With r²SCAN, we obtain for tetragonal ZrOS (P4/nmm) a volumetric mass density of 5.60 g/cc, an energy relative to the most stable decomposition products of 29 meV atom⁻¹ and a cohesion energy of 6.60 eV per atom. As measured, ZrOS (cubic, P213) has a density of 4.87 g/cm³. With r²SCAN, we obtain for Sr2ZnTeO6 (P21/c) a net spin moment of 0.00 μB/atom.